Relaxed structures from a DFT study of interstitial Cl in GaAl7N8 (Cm)

They can include metastable forms and reference structures, such as a clean host or a free molecule. Learned potentials proposed many of the starting structures, and made any amorphous part.

A periodic cell (Al28ClGa4N32, charge -2, net moment 1 μB), relaxed in HSE06:
65
Lattice="-5.0094 -6.2314 -5.3961 5.0094 -6.2314 5.3961 -5.0098 -6.2314 5.3975" pbc="T T T"
Al -4.735 -7.952 -2.826
Al -7.464 -9.291 -1.86
N -4.489 -6.245 -1.937
N -4.335 -9.468 -1.814
Al -2.482 -9.434 -1.814
Al -2.489 -6.245 -1.838
N -6.912 -9.334 -0.077
Ga -4.988 -9.427 -0.004
N -1.863 -9.351 -0.023
N -2.647 -6.245 0.045
N -1.862 -3.138 -0.023
Al -4.602 -6.245 0.137
Ga -0.182 -6.245 0.213
Al -7.5 -10.885 0.772
N 0.663 -10.876 0.753
N 0.663 -1.614 0.753
Al -2.445 -10.915 0.939
N 0.761 -7.867 0.912
Al -2.527 -7.847 0.928
Al -2.527 -4.643 0.927
N 0.761 -4.623 0.912
N -4.381 -10.988 0.991
N -4.393 -7.938 0.988
N -7.137 -14.17 2.564
N -1.588 -14.155 2.596
N -7.137 -10.783 2.565
N -1.588 -10.797 2.597
Al 0.274 -10.769 2.57
Al 0.021 -7.753 2.646
Al 0.021 -4.737 2.646
Al -5.198 -13.98 2.746
Al -5.198 -10.973 2.746
Al -4.976 -7.848 2.719
N -1.887 -7.824 2.703
N -1.888 -4.666 2.703
Al -2.455 -9.43 3.536
N -4.35 -6.245 3.511
N -4.4 -15.51 3.565
Cl -3.433 -12.476 3.551
Al -1.389 -12.476 3.569
N -4.4 -9.443 3.566
N 0.675 -9.253 3.583
Al 2.528 -9.287 3.583
Al -2.457 -6.245 3.55
N 0.632 -6.245 3.607
Al 2.527 -6.245 3.585
N -5.701 -12.476 3.76
N -1.903 -9.386 5.319
Ga -5.007 -6.245 5.338
Al -4.958 -15.537 5.352
Al -4.958 -9.416 5.352
Ga 0.022 -9.294 5.393
N -1.855 -6.245 5.351
Al 0.052 -6.245 5.409
N 3.067 -6.245 5.392
N -1.522 -12.476 5.49
Al -2.49 -7.836 6.167
Al -2.35 -13.992 6.261
Al -2.35 -10.96 6.261
Al 2.564 -7.806 6.335
N 0.616 -10.783 6.385
N 0.628 -7.733 6.387
N -1.845 -14.001 8.107
N -1.845 -10.951 8.107
Al 0.033 -10.873 8.116

A periodic cell (Al28ClGa4N32, charge -3), relaxed in HSE06 with forces of up to 0.12 eV/Å left:
65
Lattice="-5.0094 -6.2314 -5.3961 5.0094 -6.2314 5.3961 -5.0098 -6.2314 5.3975" pbc="T T T"
Al -4.746 -7.962 -2.84
N -4.521 -6.245 -2.013
Al -7.469 -9.292 -1.855
N -4.338 -9.48 -1.827
Al -2.485 -9.432 -1.819
Al -2.501 -6.245 -1.846
N -6.884 -9.343 -0.084
Al -4.953 -12.476 0.014
Ga -4.967 -9.432 -0.009
N -1.861 -9.336 -0.024
N -2.802 -6.245 -0.027
N -1.861 -3.154 -0.023
Al -4.643 -6.245 0.14
Ga -0.228 -6.244 0.346
N 0.665 -10.874 0.741
N 0.665 -1.616 0.741
Al -7.495 -10.878 0.768
Al -2.449 -10.903 0.935
N 0.838 -7.923 0.922
Al -2.507 -7.79 0.914
Al -2.506 -4.701 0.914
N 0.839 -4.566 0.922
N -4.379 -10.992 0.999
N -4.399 -7.948 1.003
N -7.127 -14.169 2.558
N -1.599 -14.166 2.59
N -7.127 -10.784 2.558
N -1.599 -10.787 2.59
Al 0.264 -10.759 2.556
Al 0.001 -7.718 2.6
Al 0.001 -4.772 2.6
Al -4.961 -7.858 2.731
N -1.918 -7.83 2.721
N -1.919 -4.659 2.721
Al -5.197 -13.961 2.771
Al -5.197 -10.991 2.771
Cl -3.443 -12.476 3.543
Al -1.397 -12.476 3.541
Al -2.459 -9.429 3.541
N -4.35 -6.245 3.519
N -4.399 -15.498 3.572
N -4.399 -9.454 3.573
Al 2.525 -9.289 3.578
N 0.671 -9.241 3.57
Al -2.459 -6.245 3.558
N 0.641 -6.245 3.617
Al 2.531 -6.245 3.587
N -5.712 -12.476 3.818
N -1.874 -9.378 5.312
Ga -5.007 -6.245 5.342
Al -4.947 -15.522 5.356
Al -4.947 -9.431 5.356
Ga 0.042 -9.289 5.388
N -1.852 -6.245 5.357
N 3.068 -6.245 5.399
N -1.53 -12.476 5.474
Al -2.486 -7.843 6.164
Al -2.321 -14.008 6.266
Al -2.321 -10.944 6.266
Al 2.561 -7.819 6.331
N 0.611 -10.773 6.399
N 0.63 -7.729 6.395
N -1.826 -14 8.121
N -1.826 -10.952 8.121
Al 0.049 -10.864 8.127

A periodic cell (Al28ClGa4N32, charge -1), relaxed in DD-RSH-CAM with forces of up to 0.10 eV/Å left:
65
Lattice="-5.0094 -6.2314 -5.3961 5.0094 -6.2314 5.3961 -5.0098 -6.2314 5.3975" pbc="T T T"
Al -4.71 -7.949 -2.809
Al -7.456 -9.283 -1.853
N -4.332 -9.462 -1.803
Al -2.483 -9.445 -1.805
N -4.445 -6.245 -1.834
Al -2.451 -6.245 -1.832
N -6.937 -9.31 -0.058
Ga -4.994 -9.394 0.001
N -1.87 -9.363 -0.019
Ga -0.205 -6.245 0.02
N -1.87 -3.126 -0.019
Al -4.689 -6.245 0.151
N -2.248 -6.245 0.155
Al -7.506 -10.88 0.78
N 0.662 -10.869 0.766
N 0.662 -1.621 0.766
Al -2.437 -10.923 0.943
N 0.634 -7.787 0.897
N 0.634 -4.703 0.897
N -4.383 -10.967 0.967
N -4.35 -7.879 0.968
Al -2.501 -7.872 0.956
Al -2.501 -4.618 0.955
N -7.163 -14.187 2.575
N -1.563 -14.147 2.604
N -7.163 -10.765 2.575
N -1.563 -10.806 2.604
Al 0.3 -10.772 2.587
Al -5.204 -14.015 2.691
Al -5.204 -10.937 2.691
Al -4.983 -7.832 2.707
N -1.869 -7.82 2.721
Al 0.024 -7.779 2.692
N -1.869 -4.669 2.721
Al 0.024 -4.711 2.692
Cl -3.412 -12.477 3.534
Al -2.446 -9.438 3.543
N -4.357 -6.245 3.513
N -4.405 -15.523 3.554
N -5.671 -12.476 3.59
Al -1.385 -12.476 3.578
N -4.404 -9.43 3.554
N 0.677 -9.259 3.593
Al 2.526 -9.276 3.592
Al -2.463 -6.245 3.567
N 0.619 -6.245 3.599
Al 2.52 -6.245 3.586
Al -4.977 -15.545 5.348
Al -4.977 -9.408 5.348
N -1.927 -9.411 5.338
Ga -5.006 -6.245 5.343
Ga 0.015 -9.327 5.397
N -1.86 -6.245 5.366
Al 0.048 -6.245 5.409
N 3.065 -6.245 5.389
N -1.565 -12.476 5.503
Al -2.497 -7.841 6.176
Al -2.421 -13.975 6.263
Al -2.421 -10.977 6.263
Al 2.572 -7.798 6.34
N 0.659 -10.842 6.364
N 0.626 -7.754 6.363
N -1.863 -13.997 8.09
N -1.863 -10.955 8.09
Al 0.026 -10.889 8.103

A periodic cell (Al28ClGa4N32, charge -2, net moment 1 μB), relaxed in DD-RSH-CAM:
65
Lattice="-5.0094 -6.2314 -5.3961 5.0094 -6.2314 5.3961 -5.0098 -6.2314 5.3975" pbc="T T T"
Al -4.742 -7.952 -2.826
Al -7.463 -9.293 -1.858
N -4.493 -6.245 -1.939
N -4.336 -9.467 -1.819
Al -2.485 -9.434 -1.815
Al -2.483 -6.245 -1.838
N -6.911 -9.335 -0.076
Al -4.958 -12.476 0.014
Ga -4.984 -9.424 -0.004
N -1.865 -9.35 -0.023
N -2.647 -6.245 0.041
N -1.865 -3.139 -0.023
Al -4.6 -6.245 0.138
Ga -0.168 -6.245 0.196
Al -7.502 -10.882 0.776
N 0.664 -10.872 0.758
N 0.664 -1.618 0.758
Al -2.444 -10.916 0.939
N 0.759 -7.868 0.91
Al -2.529 -7.844 0.928
Al -2.529 -4.646 0.928
N 0.76 -4.622 0.91
N -4.382 -10.988 0.989
N -4.391 -7.933 0.991
N -7.135 -14.173 2.565
N -1.59 -14.155 2.598
N -7.135 -10.78 2.565
N -1.59 -10.798 2.598
Al 0.268 -10.769 2.571
Al 0.021 -7.751 2.645
Al 0.021 -4.739 2.645
Al -5.2 -13.982 2.744
Al -5.2 -10.97 2.743
Al -4.976 -7.847 2.719
N -1.888 -7.823 2.703
N -1.888 -4.666 2.703
Al -2.453 -9.427 3.539
N -4.35 -6.245 3.511
N -4.402 -15.511 3.567
Cl -3.43 -12.476 3.554
Al -1.389 -12.476 3.572
N -4.402 -9.441 3.567
N 0.674 -9.254 3.577
Al 2.525 -9.287 3.581
Al -2.457 -6.245 3.551
N 0.632 -6.245 3.608
Al 2.528 -6.245 3.587
N -5.699 -12.476 3.747
N -1.902 -9.386 5.32
Ga -5.002 -6.245 5.34
Al -4.958 -15.538 5.353
Al -4.958 -9.415 5.353
Ga 0.025 -9.297 5.392
N -1.858 -6.245 5.353
N 3.069 -6.245 5.393
N -1.521 -12.476 5.492
Al -2.492 -7.839 6.171
Al -2.35 -13.994 6.262
Al -2.35 -10.958 6.262
Al 2.565 -7.805 6.335
N 0.619 -10.788 6.388
N 0.627 -7.733 6.385
N -1.845 -14.001 8.109
N -1.845 -10.951 8.109
Al 0.033 -10.874 8.115

A periodic cell (Al28ClGa4N32, charge -3), relaxed in DD-RSH-CAM:
65
Lattice="-5.0094 -6.2314 -5.3961 5.0094 -6.2314 5.3961 -5.0098 -6.2314 5.3975" pbc="T T T"
Al -4.752 -7.962 -2.84
N -4.525 -6.245 -2.015
Al -7.467 -9.295 -1.853
N -4.339 -9.478 -1.831
Al -2.488 -9.432 -1.82
Al -2.496 -6.245 -1.846
N -6.883 -9.344 -0.083
Al -4.953 -12.476 0.016
Ga -4.965 -9.428 -0.009
N -1.863 -9.336 -0.024
N -2.804 -6.245 -0.03
N -1.862 -3.154 -0.024
Al -4.641 -6.245 0.142
Ga -0.211 -6.244 0.327
N 0.666 -10.871 0.746
N 0.666 -1.619 0.746
Al -7.497 -10.876 0.772
Al -2.447 -10.904 0.936
N 0.838 -7.922 0.92
Al -2.509 -7.787 0.914
Al -2.508 -4.704 0.914
N 0.839 -4.567 0.921
N -4.379 -10.992 0.996
N -4.397 -7.944 1.006
N -7.126 -14.171 2.559
N -1.601 -14.166 2.591
N -7.126 -10.781 2.559
N -1.6 -10.787 2.591
Al 0.257 -10.759 2.556
Al 0.001 -7.717 2.599
Al 0.001 -4.773 2.598
Al -4.962 -7.857 2.73
N -1.919 -7.83 2.722
N -1.919 -4.659 2.722
Al -5.199 -13.964 2.768
Al -5.199 -10.988 2.768
Cl -3.441 -12.476 3.544
Al -1.397 -12.476 3.543
Al -2.458 -9.426 3.543
N -4.349 -6.245 3.519
N -4.401 -15.5 3.574
N -4.4 -9.453 3.574
Al 2.521 -9.289 3.576
N 0.67 -9.243 3.565
Al -2.459 -6.245 3.558
N 0.642 -6.245 3.618
Al 2.532 -6.245 3.589
N -5.71 -12.476 3.803
N -1.874 -9.377 5.313
Ga -5.002 -6.245 5.344
Al -4.946 -15.523 5.357
Al -4.946 -9.43 5.357
Ga 0.045 -9.293 5.387
N -1.855 -6.245 5.359
N 3.071 -6.245 5.4
N -1.528 -12.476 5.477
Al -2.488 -7.845 6.168
Al -2.321 -14.011 6.267
Al -2.321 -10.941 6.267
Al 2.562 -7.817 6.332
N 0.612 -10.777 6.402
N 0.63 -7.729 6.393
N -1.826 -14.001 8.123
N -1.826 -10.952 8.123
Al 0.048 -10.865 8.127

A periodic cell (Al28ClGa4N32, net moment 1 μB), relaxed in HSE06 with forces of up to 0.15 eV/Å left:
65
Lattice="-5.0094 -6.2314 -5.3961 5.0094 -6.2314 5.3961 -5.0098 -6.2314 5.3975" pbc="T T T"
Al -4.98 -7.774 -2.673
Al -2.346 -6.248 -1.943
Al -2.5 -9.375 -1.795
N -4.388 -9.328 -1.804
N -4.24 -6.248 -1.844
Al -2.499 -3.122 -1.795
N -6.908 -12.48 0.027
N -1.863 -9.443 -0.029
N -6.97 -9.313 0.025
Ga -4.984 -9.304 0.026
Al -3.979 -6.248 0.023
N -2.021 -6.248 0
N -1.864 -3.054 -0.029
Al -7.513 -10.907 0.89
N -4.401 -10.94 0.895
Al -2.511 -10.936 0.889
N 0.621 -10.917 0.927
N 0.621 -1.579 0.927
N -4.102 -7.905 0.991
Al -2.255 -7.938 0.992
N 0.386 -7.919 0.982
Al -2.256 -4.559 0.993
N 0.385 -4.577 0.981
Al -5.035 -10.863 2.649
N -6.902 -14.096 2.664
Al -5.036 -14.095 2.65
N -1.905 -14.01 2.702
Al 0.03 -10.954 2.724
N -6.901 -10.864 2.664
N -1.905 -10.949 2.702
Al -4.983 -7.801 2.658
N -1.866 -7.822 2.815
Al -0.005 -7.832 2.796
N -1.866 -4.675 2.815
Al -0.005 -4.664 2.796
N -4.608 -12.479 3.436
Al -2.691 -12.479 3.472
N -4.41 -15.598 3.598
Al -2.511 -15.565 3.621
N -4.409 -9.361 3.598
Al -2.51 -9.394 3.621
N 0.622 -9.399 3.591
N -4.401 -6.249 3.55
Al -2.503 -6.248 3.628
N 0.608 -6.248 3.61
Al 2.508 -6.249 3.591
N -2.947 -12.48 5.292
Al -5.013 -15.669 5.38
Ga -4.989 -12.48 5.387
N -1.962 -9.415 5.421
Ga 0.024 -9.423 5.421
Al -5.013 -9.29 5.38
Ga -5.012 -6.248 5.389
Al 0.008 -6.249 5.407
N 3.063 -6.248 5.39
Cl -0.988 -12.479 5.931
Al -2.709 -14.079 6.325
Al -2.71 -10.881 6.325
Al -2.504 -7.82 6.286
N 0.607 -7.789 6.292
Al 2.498 -7.792 6.285
N 0.905 -10.822 6.388
N -1.937 -14.046 8.081
N -1.938 -10.914 8.081
Al 0.026 -10.928 8.054

A periodic cell (Al28ClGa4N32, net moment 1 μB), relaxed in DD-RSH-CAM:
65
Lattice="-5.0094 -6.2314 -5.3961 5.0094 -6.2314 5.3961 -5.0098 -6.2314 5.3975" pbc="T T T"
Al -4.978 -7.773 -2.676
Al -2.348 -6.248 -1.941
Al -2.499 -9.374 -1.797
N -4.388 -9.329 -1.809
N -4.236 -6.248 -1.845
Al -2.499 -3.123 -1.797
N -6.915 -12.48 0.025
N -1.866 -9.441 -0.03
N -6.974 -9.313 0.022
Ga -4.982 -9.308 0.026
Al -3.984 -6.248 0.025
N -2.028 -6.248 0.002
N -1.866 -3.055 -0.03
Al -7.512 -10.906 0.89
N -4.399 -10.944 0.898
Al -2.509 -10.935 0.89
N 0.624 -10.914 0.925
N 0.623 -1.583 0.925
N -4.104 -7.905 0.992
Al -2.264 -7.94 0.992
N 0.393 -7.919 0.982
Al -2.263 -4.556 0.992
N 0.393 -4.577 0.982
N -6.9 -14.094 2.664
Al -5.035 -14.091 2.651
N -1.904 -14.012 2.703
Al 0.031 -10.955 2.72
N -6.9 -10.866 2.664
Al -5.035 -10.869 2.652
N -1.904 -10.947 2.703
Al -4.981 -7.802 2.659
N -1.865 -7.824 2.812
Al -0.005 -7.831 2.792
N -1.865 -4.672 2.812
Al -0.005 -4.666 2.792
N -4.599 -12.48 3.44
Al -2.685 -12.48 3.47
N -4.397 -6.248 3.548
N -4.412 -15.596 3.601
Al -2.514 -15.566 3.619
N -4.412 -9.363 3.601
Al -2.514 -9.393 3.619
N 0.621 -9.399 3.588
Al -2.498 -6.248 3.623
N 0.606 -6.248 3.615
Al 2.505 -6.248 3.589
N -2.941 -12.48 5.288
Al -5.017 -15.666 5.384
Ga -4.991 -12.479 5.391
N -1.965 -9.415 5.418
Ga 0.027 -9.42 5.422
Al -5.017 -9.293 5.383
Ga -5.013 -6.248 5.389
Al 0.002 -6.248 5.411
N 3.056 -6.248 5.389
Cl -0.991 -12.48 5.941
Al -2.706 -14.078 6.324
Al -2.706 -10.881 6.324
Al -2.502 -7.821 6.287
N 0.611 -7.784 6.294
Al 2.501 -7.792 6.287
N 0.906 -10.823 6.388
N -1.938 -14.047 8.083
N -1.938 -10.913 8.083
Al 0.028 -10.926 8.054
